Calculated properties

Within r2SCAN+rVV10, a surface Si atom (bonded to 3 O, and to O of the adsorbate; 2.4 Å below the adsorbate-free surface's top heavy atom) beside reacted atomic O (turned into ClO (with Cl from the slab, on Si)) on Cl-terminated α-cristobalite SiO2(101) (4.9 Cl/nm²) (surface coverage 0.61 nm⁻²) (remark: other products may be lower) is found to have a bonded Si–O distance of 1.61 angstrom and a substrate–adsorbate bond distance d(Si–O) of 1.65 angstrom.

Within r²SCAN, Si on Hf's site next to Zr on Hf's site in HfO2 [Pca21] (charge -2, C1 symmetry) is found to have a minimum Si-O bond distance at the defect site of 1.746 angstrom and a total spin magnetic moment of 0 μ_B.

Within r2SCAN+rVV10, a surface Si atom (bonded to O and 2 Si, and to F of the adsorbate; 1.3 Å below the adsorbate-free surface's top heavy atom) beside reacted NF3 (split into N (on Si) and 3 × F (on Si)) on (OH + H)/Si(100)-(2×1) (one pair per dimer, all OH on one side of the row) (surface coverage 0.85 nm⁻²) (remark: other products may be lower) is found to have a bonded Si–O distance of 1.62 angstrom, a smallest bond length d(Si–Si) of 2.36 angstrom, a largest bonded Si–Si distance of 2.39 angstrom and a substrate–adsorbate bond distance d(Si–F) of 1.80 angstrom.